Compound, Space group, Functional, Principal EFG component V_zz at the Ti site [×10²¹ V/m²]
ZrTi2Pd9, #123, r²SCAN, 0.03